cubic GaAs, (Zn(Ga)–Sn(Ga)) defect complex, charge 0, atom: As with 2 Ga at 2.44 Å, 1 Zn at 2.45 Å and 1 Sn at 2.58 Å, 2.5 Å from the defect by r2SCAN ΔSCF (remark: such values missed their lab check; one k-point can split like atoms by about 0.3 eV) => As 3d core-level shift (CLS) referenced to the ideal bulk crystal -0.01 eV, initial-state component of the arsenic 3d XPS chemical shift, referenced to the defect-free host 0.00 eV, ΔEB(As 3d) due to final-state effects (vs. the pristine host) -0.01 eV